Simulation summary

AgCr₄Se₆Te₂Zn in R3m | PET-OMat-S (machine-learned potential) | energy of formation -0.44 eV/atom
Br₄Fr₅I in Immm | DFT (PBEsol) | elastic Debye temperature 89.14 K
ScAgSe2 in P-3m1, Cd substituting for Ag, 1 in 9 | hybrid DFT (HSE06) | calculated widest gap near the Fermi level 1.360 eV | calculated gap between filled and empty levels 0.000 eV
O₂Sr(010) surface in C2/c, film thickness 5.7 Å | hybrid DFT (HSE06) | surface energy 1.12 J/m2